clean W(110) surface, reaction HfCp(NMe2)3 → C11H22HfN3* + H* (by C-H scission; HfCp(NMe2)3 = (cyclopentadienyl)tris(dimethylamido)hafnium), 1.13 nm² supercell, gas pressure 10 Pa by transition-state theory on rev-vdW-DF2//r2SCAN+rVV10 (remark: this method missed its lab check on sticking probabilities; crowded by its periodic images) → decadic logarithm of the reverse reaction rate constant, k in s⁻¹, at 250 °C 2.9, log10 of the fraction of impinging molecules that react at 250 °C 0.0
a-SiO2 slab with 4.1 surface OH per nm², reaction O-H* + Hf(MeCp)2Me(OMe) → O-Hf(MeCp)2Me* + MeOH (Hf(MeCp)2Me(OMe) = methoxo(methyl)bis(methylcyclopentadienyl)hafnium) at a full inhibitor layer of trimethoxy(propyl)silane (bound by Si(nPr)(OMe)3 + H* → SiC5H13O2* + CH4O; 2.8 per nm²), less one molecule per cell,, 1.45 nm² supercell, gas pressure 10 Pa by transition-state theory on ωB97M-V//r2SCAN+rVV10 (remark: not checked against measurements; a spectator ligand has slipped on or left its metal; one patch of a glass that a learned potential made; the slab has a lower form; with estimated vibrations) → decadic logarithm of the reverse reaction rate constant, k in s⁻¹, at 250 °C 11.3
bare Mo(110), reaction nPrCOOH → C4H7O* + O* + H* (in which further bonds part too; nPrCOOH = butanoic acid), 1.12 nm² cell, gas at 10 Pa by transition-state theory on rev-vdW-DF2//r2SCAN+rVV10 (remark: this method missed its lab check on sticking probabilities; other bonds change too) → decadic logarithm of the reverse reaction rate constant, k in s⁻¹, at 250 °C -15.1
bare Ru(0001), reaction RuCp2 → C10H9Ru* + H* (by C-H scission; RuCp2 = bis(cyclopentadienyl)ruthenium) at a full inhibitor layer of (dimethylamino)trimethylsilane (bound by SiMe3(NMe2) → SiC5H14N* + ½ H2; 1.9 per nm²), less one molecule per cell,, 1.57 nm² cell, gas at 10 Pa by transition-state theory on optB88-vdW//r2SCAN+rVV10 (remark: not checked against measurements; other bonds change too; the inhibitors move aside, over an unknown barrier; with estimated vibrations) → decadic logarithm of the reverse reaction rate constant, k in s⁻¹, at 250 °C 8.9, log10 of the fraction of impinging molecules that react at 250 °C 0.0
amorphous HfO2 with 6.7 OH per nm², reaction [C4H4N]* + HfCl4 → Cl* + [C4H4N]HfCl3 at a full inhibitor layer of pyrrole (bound by pyrrole + OH* → C4H4N* + H2O; 3.3 per nm²), 1.19 nm² cell, gas at 10 Pa by transition-state theory on rev-vdW-DF2//r2SCAN+rVV10 (remark: not checked against measurements; from a constrained structure, not a true saddle; in the adsorbed product the ligand only bridges to the surface; one patch of a glass that a learned potential made; other bonds change too; the products lie above the transition state; with estimated vibrations) → decadic logarithm of the reverse reaction rate constant, k in s⁻¹, at 250 °C 8.3
pristine (100) surface of TiN, reaction MoCl5 → MoCl4* + Cl* at a full inhibitor layer of hexafluoroacetylacetone (enol) (bound by Hhfac → C5HO2F6* + ½ H2; 2.8 per nm²), 1.78 nm² supercell, gas pressure 10 Pa by transition-state theory on r2SCAN+rVV10 (remark: not checked against measurements; a product has no bond to the surface, and might desorb; an unconfirmed saddle; other bonds change too; with estimated vibrations) → decadic logarithm of the reverse reaction rate constant, k in s⁻¹, at 400 °C 3.2
a-Si3N4 with 4.3 NH2/nm² and 4.3 NH/nm², reaction C11H19O2* + H2 → Hthd + H* at a full inhibitor layer of 2,2,6,6-tetramethyl-3,5-heptanedione (enol) (bound by Hthd + NH2* → C11H19O2* + NH3; 1.7 per nm²), 1.16 nm² supercell, gas pressure 10 Pa by transition-state theory on ωB97M-V//r2SCAN+rVV10 (remark: r2SCAN+rVV10 missed its lab check on layers' densities and losses; crowded by its periodic images; its edge-sharing tetrahedra may be unusually reactive; one patch of a glass that a learned potential made; the slab has a lower form) → decadic logarithm of the reverse reaction rate constant, k in s⁻¹, at 250 °C -2.7, log10 of the fraction of impinging molecules that react at 250 °C -24.0